{"formula": "Ag₁₂AlSiSb₂", "sg": "#42", "xc": "PBEsol", "average distance between Al and its 12 nearest neighbours [angstrom]": 2.881}
{"formula": "Mg₅Al₃", "sg": "#38", "xc": "PBE", "average distance between Al and its 12 nearest neighbours [angstrom]": 3.047}